Simulation summary

rev-vdW-DF2 run on α-cristobalite SiO2(101) with 4.9 single silanols per nm², band of the rock of CH3 bonded to Si (the 3rd highest in wavenumber of 4 such; one mode per cell) at the reacting site after the step O-H* + SiMe3Cl → O-SiMe2Cl* + CH4, 1.6 nm² cell (remark: not checked against measurements; the product may have lower forms) finished: absolute IR intensity A per cell (E-field perpendicular to the surface) = 0.0 km/mol
GGA-PBEsol run on otherwise H-terminated Si(001)-2×1, band of the antisymmetric B-Cl stretch of Cl bonded to B (one mode per cell) at the reacting site after the step BCl3(g) → BCl2* + Cl* (at the two atoms of one dimer (bare Si and bare Si)), 2.4 nm² surface cell (remark: not checked against measurements; the product may have lower forms) finished: absolute IR intensity A per cell (E-field perpendicular to the surface) = 15 km/mol